DFT results

| crystal | space group | theory | result |
|---|---|---|---|
| Sr4AlNbO8 | P21/c | DFT-r2SCAN | C11 173 GPa; C12 69.2 GPa; C13 58.9 GPa; C22 150 GPa; C23 72.8 GPa; C33 157 GPa |
| Sr3Au8 intermetallic | Immm | DFT-r2SCAN | C44 12.1 GPa; C55 17.8 GPa; C66 18.8 GPa |
| Pt2Bi intermetallic | C2/m | DFT-r2SCAN | C44 21.5 GPa; C55 33.6 GPa; C66 17.6 GPa; C15 -20.0 GPa; C25 12.3 GPa; C35 -0.9 GPa |
| La5IrGa2 intermetallic | Pbam | DFT-r2SCAN | C11 49.9 GPa; C12 39.9 GPa; C13 38.7 GPa; C22 66.9 GPa; C23 41.7 GPa; C33 83.0 GPa |